DFT results

* HfNiB (space group F-43m, No. 216): PBE magnetization M 0.00 μB per atom
* Al2TeS2 (space group R3m): HSEsol magnetization M 0.00 μB per atom